Calculated properties

CdSnCl6 (#148), Sn_i⁰ defect, 32-atom supercell, referenced to the pure elements
functional: LAK
remark: doubtful: it includes the strain energy of another functional's geometry
formation energy: 0.90 eV

RhCoNi4Al6 (#25), V_Ni⁰ defect (site 2 of 4), 24-atom supercell, referenced to the pure elements
functional: PBEsol
formation energy: 1.06 eV

MgIn2GeO6 (#146), In_Mg⁰ defect, 40-atom supercell, referenced to the pure elements
functional: PBEsol
formation energy: 3.88 eV

Cd2Zn4S3Te3 (#156), V_Te⁰ defect (site 3 of 3), 48-atom supercell, referenced to the pure elements
functional: r²SCAN+D3(BJ)-ATM+SOC
remark: doubtful: it includes the strain energy of another functional's geometry
formation energy: 3.67 eV

CoNiCu2 (#156), V_Ni⁰ defect, 36-atom supercell, referenced to the pure elements
functional: PBEsol
formation energy: 1.76 eV

Y6ScGaN8 (#166), Y_i⁰ defect, 48-atom supercell, referenced to the pure elements
functional: vdW-DF2
remark: doubtful: it includes the strain energy of another functional's geometry
formation energy: 8.36 eV

SnSi11 (P31m), neutral H interstitial, 36-atom cell, Si-rich
functional: HSE06
remark: doubtful: it includes the strain energy of another functional's geometry
formation energy: 1.75 eV

YHf5N6 (#12), V_N⁰ defect (site 1 of 2), 36-atom supercell, referenced to the pure elements
functional: PET-OMat-S (machine-learned potential)
formation energy: 3.55 eV